GGA-PBEsol predicts that NaBaBiWO6 [F-43m] has a D_calc of 7.153 g/cm^3, an avg. NN distance rNN of 2.174 Å, a length of lattice vector a of 8.447 Å and an average of the 6 shortest interatomic distances from the Bi site of 2.302 Å.
r²SCAN predicts that NbTaMo4 [Cmmm] has a D_calc of 11.14 g/cm^3, an avg. NN distance rNN of 2.746 Å, a length of lattice vector a of 4.510 Å, a unit cell dimension b of 9.634 Å, a lattice parameter c of 4.511 Å and an average of the 8 shortest interatomic distances from the Nb site of 2.791 Å.
r²SCAN gives Ca4InGa5Si2 [Imm2] a D_calc of 4.071 g/cm^3, an avg. NN distance rNN of 2.683 Å, a length of lattice vector a of 4.222 Å, a unit cell dimension b of 17.87 Å, a lattice parameter c of 7.354 Å and an average of the 12 shortest interatomic distances from the Ca site of 3.313 Å.
r²SCAN gives CdZn₅Se₂Te₄ [P3m1] a D_calc of 5.543 g/cm^3, an avg. NN distance rNN of 2.568 Å, a length of lattice vector a of 4.266 Å, a lattice parameter c of 21.05 Å and an average of the 4 shortest interatomic distances from the Cd site of 2.689 Å.
r²SCAN gives LaScN₂ [P3m1] a D_calc of 5.947 g/cm^3, an avg. NN distance rNN of 2.421 Å, a length of lattice vector a of 3.452 Å, a lattice parameter c of 17.20 Å and an average of the 6 shortest interatomic distances from the La site of 2.562 Å.
r²SCAN gives YCrF₆ [R3̄] (remark: doubtful: the cell's symmetry or starting geometry may have kept it from a lower structure) a D_calc of 3.132 g/cm^3.
r²SCAN predicts that InBNP [Pmc2₁] has a D_calc of 5.130 g/cm^3, an avg. NN distance rNN of 1.847 Å, a length of lattice vector a of 3.399 Å, a unit cell dimension b of 6.230 Å, a lattice parameter c of 5.216 Å and an average of the 2 shortest interatomic distances from the In site of 2.210 Å.
GGA-PBEsol predicts that RbKNaAs [F-43m] has a D_calc of 3.130 g/cm^3, an avg. NN distance rNN of 3.372 Å, a length of lattice vector a of 7.787 Å and an average of the 8 shortest interatomic distances from the As site of 3.372 Å.